HSE06 hybrid DFT run on YCuSn (P63mc) finished: enthalpy of formation = -0.7 eV per atom
r2SCAN meta-GGA run on Ta2MoZn (#123) finished: enthalpy of formation = -0.1 eV per atom
vdW-DF-cx run on CsRb2InCl4 (P2/m) finished: enthalpy of formation = -1.8 eV per atom
PET-MAD-S 1.6 (machine-learned potential) run on Na6TePo2 (#71) finished: enthalpy of formation = -1.0 eV per atom
DFT (PBEsol) run on CuZnHgBS4 (#82) finished: enthalpy of formation = -0.5 eV per atom
SevenNet-0 (machine-learned potential) run on Sr3Ga2O6 (#139) finished: enthalpy of formation = -2.4 eV per atom
HSE06 hybrid DFT run on SnZn3Se4 (#160) finished: enthalpy of formation = -0.7 eV per atom
DFT-LDA run on ordered Ta0.5Nb0.5N (#174) finished: enthalpy of formation = -1.6 eV per atom